First-principles data

DFT-HSE06 run on Mn1 Ni3(0001) surface (R-3m), 10.1 Å slab finished: calculated VBM–CBM gap = 0.00 eV [measured: bulk Mn1 Ni3 (ordered fcc, Pm-3m): band gap = 0 eV (metallic, no gap)]
DFT-r2SCAN run on Co1 Hf1 Ir1 Sc1 (F-43m) finished: DOS near E_F (about ±0.2 eV) = 0.314 states/eV per atom, mean Fermi velocity ⟨v_F⟩ = 5.117 10⁵ m/s, spin polarization ratio near the Fermi energy = 67.53 %, highest spin moment of any atom = 1.487 μB
DFT-HSE06 run on TiMo2NbTe8 (Pmm2) finished: calculated VBM–CBM gap = 0.00 eV
DFT-HSE06 run on VOF (P41212), (001) surface, 7.6 Å film finished: E_vac − E_VBM = 5.15 eV